{"formula": "tetragonal MgBeTe2", "sg": "I-42d, tetragonal", "xc": "the study of doping limits (r2SCAN, against HSE06's band edges)", "p-type pinning energy relative to the VBM [eV]": -0.29, "n-type doping limit below the conduction band minimum [eV]": 0.62}
{"formula": "cubic Ca15RuO16", "sg": "Im-3m, cubic", "xc": "the study of doping limits (r2SCAN, against HSE06's band edges)", "p-type pinning energy relative to the VBM [eV]": -0.74, "n-type doping limit below the conduction band minimum [eV]": 2.73}
{"formula": "wurtzite beryllium selenide", "xc": "the study of doping limits (r2SCAN, against HSE06's band edges)", "p-type pinning energy relative to the VBM [eV]": -0.89, "n-type doping limit below the conduction band minimum [eV]": 1.14}
{"formula": "orthorhombic zinc peroxide", "sg": "Pnnm, orthorhombic", "xc": "the study of doping limits (r2SCAN, against HSE06's band edges)", "p-type pinning energy relative to the VBM [eV]": -0.54, "n-type doping limit below the conduction band minimum [eV]": 1.75}
{"formula": "rhombohedral GaSiTe", "sg": "R-3m, rhombohedral", "xc": "the study of doping limits (r2SCAN+rVV10, against HSE06's band edges)", "p-type pinning energy relative to the VBM [eV]": -0.80, "n-type doping limit below the conduction band minimum [eV]": 0.19}
{"formula": "hexagonal B4AsP3", "sg": "P63mc, hexagonal", "xc": "the study of doping limits (r2SCAN+rVV10, against HSE06's band edges)", "p-type pinning energy relative to the VBM [eV]": -1.27, "n-type doping limit below the conduction band minimum [eV]": -0.36}
{"formula": "cubic BiSc3S6", "sg": "Ia-3, cubic", "xc": "the study of doping limits (r2SCAN, against HSE06's band edges)", "p-type pinning energy relative to the VBM [eV]": -0.14, "n-type doping limit below the conduction band minimum [eV]": 0.35, "larger of the n-type and p-type doping limits [eV]": 0.35}
{"formula": "FeSi-type OsSi", "sg": "P213", "xc": "the study of doping limits (r2SCAN, against HSE06's band edges)", "p-type pinning energy relative to the VBM [eV]": -0.85, "n-type doping limit below the conduction band minimum [eV]": 0.37}
{"formula": "monoclinic RbBiO2", "sg": "C2/c, monoclinic", "xc": "the study of doping limits (r2SCAN, against HSE06's band edges)", "p-type pinning energy relative to the VBM [eV]": 0.32}
{"formula": "orthorhombic Li2MgSnSe4", "sg": "Pmn21, orthorhombic", "xc": "the study of doping limits (r2SCAN+rVV10, against HSE06's band edges)", "p-type pinning energy relative to the VBM [eV]": 0.83, "n-type doping limit below the conduction band minimum [eV]": 0.71, "min(n-type doping limit below CBM, p-type doping limit above VBM) [eV]": 0.71}
{"formula": "Mg4RuBr4Cl6", "sg": "C2/m", "xc": "the study of doping limits (r2SCAN+rVV10, against HSE06's band edges)", "p-type pinning energy relative to the VBM [eV]": -0.96, "n-type doping limit below the conduction band minimum [eV]": 2.67}
{"formula": "CsInSb", "sg": "C2/m", "xc": "the study of doping limits (r2SCAN+rVV10, against HSE06's band edges)", "p-type pinning energy relative to the VBM [eV]": -0.82, "n-type doping limit below the conduction band minimum [eV]": -0.45}
{"formula": "rhombohedral In2(CN2)3", "sg": "R-3c, rhombohedral", "xc": "the study of doping limits (r2SCAN, against HSE06's band edges)", "p-type pinning energy relative to the VBM [eV]": 1.37, "n-type doping limit below the conduction band minimum [eV]": -0.35, "larger of the n-type and p-type doping limits [eV]": 1.37}
{"formula": "SnGe3O8", "sg": "Cmmm", "xc": "the study of doping limits (r2SCAN, against HSE06's band edges)", "p-type pinning energy relative to the VBM [eV]": 0.91, "n-type doping limit below the conduction band minimum [eV]": -1.47}
{"formula": "rhombohedral PbMgSe2", "sg": "R-3m, rhombohedral", "xc": "the study of doping limits (r2SCAN+rVV10, against HSE06's band edges)", "p-type pinning energy relative to the VBM [eV]": -0.97, "n-type doping limit below the conduction band minimum [eV]": 0.37}
{"formula": "tetragonal Li2MgSiTe4", "sg": "I-42m, tetragonal", "xc": "the study of doping limits (r2SCAN+rVV10, against HSE06's band edges)", "p-type pinning energy relative to the VBM [eV]": 0.76, "n-type doping limit below the conduction band minimum [eV]": 0.89, "min(n-type doping limit below CBM, p-type doping limit above VBM) [eV]": 0.76}
{"formula": "trigonal thallous oxide", "sg": "P-3m1, trigonal", "xc": "the study of doping limits (r2SCAN+rVV10, against HSE06's band edges)", "p-type pinning energy relative to the VBM [eV]": 0.01, "n-type doping limit below the conduction band minimum [eV]": -0.88}
{"formula": "rutile-type zirconium oxide", "xc": "the study of doping limits (r2SCAN, against HSE06's band edges)", "p-type pinning energy relative to the VBM [eV]": 1.06}
{"formula": "hexagonal boron phosphide", "sg": "P63mc, hexagonal", "xc": "the study of doping limits (r2SCAN, against HSE06's band edges)", "p-type pinning energy relative to the VBM [eV]": -1.00, "n-type doping limit below the conduction band minimum [eV]": -0.66, "larger of the n-type and p-type doping limits [eV]": -0.66}
{"formula": "monoclinic CsAlSi3As4", "sg": "P2, monoclinic", "xc": "the study of doping limits (r2SCAN, against HSE06's band edges)", "p-type pinning energy relative to the VBM [eV]": 1.04, "n-type doping limit below the conduction band minimum [eV]": 0.33, "min(n-type doping limit below CBM, p-type doping limit above VBM) [eV]": 0.33}
{"formula": "rhombohedral KNaTa2O6", "sg": "R3, rhombohedral", "xc": "the study of doping limits (r2SCAN, against HSE06's band edges)", "p-type pinning energy relative to the VBM [eV]": 1.06, "n-type doping limit below the conduction band minimum [eV]": -0.74}
{"formula": "AcP", "sg": "R-3m", "xc": "the study of doping limits (r2SCAN, against HSE06's band edges)", "p-type pinning energy relative to the VBM [eV]": 0.19, "n-type doping limit below the conduction band minimum [eV]": -1.50}
{"formula": "tetragonal Ba4Sn3O10", "sg": "I4/mmm, tetragonal", "xc": "the study of doping limits (r2SCAN, against HSE06's band edges)", "p-type pinning energy relative to the VBM [eV]": 0.88, "n-type doping limit below the conduction band minimum [eV]": -0.98}
{"formula": "MgGa2Se4", "sg": "R-3m", "xc": "the study of doping limits (r2SCAN+rVV10, against HSE06's band edges)", "p-type pinning energy relative to the VBM [eV]": 0.23, "n-type doping limit below the conduction band minimum [eV]": 0.03}